First-principles data

Q: What does DFT (PBEsol) give for AlInN4Sc2 in Pm (remark: doubtful)?
A: The hole conductivity effective mass (directional harmonic mean) is 0.993 m_0.

Task: estimate the rVV10 result for HfTiSnS6 in R3 (remark: doubtful: the gap is so narrow that the bands may be inverted).
Answer: hole conductivity effective mass (directional harmonic mean) 0.757 m_0

Q: What does r2SCAN meta-GGA give for LaNbO8Si2 in I-4m2 (remark: doubtful)?
A: The hole conductivity effective mass (directional harmonic mean) is 1.282 m_0.

Task: estimate the r2SCAN meta-GGA result for O6Ra2TiZr in Fm-3m (remark: doubtful).
Answer: hole conductivity effective mass (directional harmonic mean) 1.351 m_0

Q: What does N12 give for Pb5S4Se in R-3m (remark: doubtful)?
A: The hole conductivity effective mass (directional harmonic mean) is 0.149 m_0.

Q: What does r2SCAN meta-GGA give for BaHIO in P63mc?
A: The hole conductivity effective mass (directional harmonic mean) is 1.185 m_0.

Q: What does DFT (PBEsol) give for Al2RuTi in F-43m?
A: The hole conductivity effective mass (directional harmonic mean) is 0.611 m_0, the G_Hill is 55.18 GPa, the polycrystalline Young's modulus (Hill) is 149.6 GPa, the elastic stiffness constant C11 is 192.8 GPa and the elastic stiffness constant C12 is 161.7 GPa.

Task: estimate the r2SCAN+D3(BJ) result for Mg2SeI2 in P-3m1.
Answer: hole conductivity effective mass (directional harmonic mean) 0.540 m_0

Task: estimate the DFT (PBEsol) result for BeSb2Si in I-42d.
Answer: hole conductivity effective mass (directional harmonic mean) 0.166 m_0, G_Hill 41.51 GPa, polycrystalline Young's modulus (Hill) 101.9 GPa, elastic stiffness constant C11 102.8 GPa, elastic stiffness constant C12 42.74 GPa and elastic stiffness constant C13 41.20 GPa

Task: estimate the r2SCAN meta-GGA result for Ba2CaO9SrTa2 in P-3m1 (remark: doubtful).
Answer: hole conductivity effective mass (directional harmonic mean) 1.470 m_0

Task: estimate the BLYP result for AgO2Sb in Pnma.
Answer: hole conductivity effective mass (directional harmonic mean) 0.993 m_0

Q: What does r2SCAN meta-GGA give for BaI6RbSrTl in R3 (remark: doubtful)?
A: The hole conductivity effective mass (directional harmonic mean) is 2.595 m_0.

Task: estimate the optB86b-vdW result for As2Bi4Se3 in P-3m1.
Answer: hole conductivity effective mass (directional harmonic mean) 0.241 m_0

Q: What does DFT (PBEsol) give for Cd3Te4Zn in Pmm2?
A: The hole conductivity effective mass (directional harmonic mean) is 0.152 m_0, the G_Hill is 16.00 GPa, the polycrystalline Young's modulus (Hill) is 42.74 GPa, the Voigt-Reuss-Hill Poisson ratio ν_VRH is 0.335 and the longitudinal sound velocity v_l (polycrystalline) is 3.326 km s⁻¹.

Task: estimate the r2SCAN meta-GGA result for AsBaLi in P4/nmm.
Answer: hole conductivity effective mass (directional harmonic mean) 0.264 m_0

Q: What does DFT (PBEsol) give for F6LiPdRb in P312 (remark: doubtful)?
A: The hole conductivity effective mass (directional harmonic mean) is 6.434 m_0.

Q: What does DFT (PBEsol) give for NaFe2IO6 in R3 (remark: doubtful)?
A: The hole conductivity effective mass (directional harmonic mean) is 1.573 m_0.

Task: estimate the DFT-LDA result for Ca2GeO6Si in Fm-3m.
Answer: hole conductivity effective mass (directional harmonic mean) 0.876 m_0

Q: What does rVV10 give for Br4Ca3PbTe2 in Pm?
A: The hole conductivity effective mass (directional harmonic mean) is 0.705 m_0, the G_Hill is 11.64 GPa, the polycrystalline Young's modulus (Hill) is 29.84 GPa, the maximum zone-centre vibrational frequency of the computational cell is 209.9 1/cm, the ΔH_mix relative to Pb2TeBr2 (R-3m) and Ca2TeBr2 (R-3m) is 1.064 meV/atom and the Voigt-Reuss-Hill Poisson ratio ν_VRH is 0.282.

Q: What does r2SCAN meta-GGA give for Ba2BiO2SbTe3 in Cm?
A: The hole conductivity effective mass (directional harmonic mean) is 0.296 m_0, the maximum zone-centre vibrational frequency of the computational cell is 578.5 1/cm and the ΔH_mix relative to Ba2Bi2O2Te3 (C2/m) and Ba2Sb2O2Te3 (C2/m) is -0.094 meV/atom.

Q: What does rVV10 give for ClOSr in C2/m (remark: doubtful)?
A: The hole conductivity effective mass (directional harmonic mean) is 5.199 m_0.

Task: estimate the DFT-LDA result for NaPSr in P-62m (in the NaBaP lattice).
Answer: hole conductivity effective mass (directional harmonic mean) 0.275 m_0

Q: What does WC give for Cd2S3SeZn2 in Pm?
A: The hole conductivity effective mass (directional harmonic mean) is 0.313 m_0.

Task: estimate the r2SCAN+D3(BJ) result for Ga2In2S3Se in Cm.
Answer: hole conductivity effective mass (directional harmonic mean) 0.376 m_0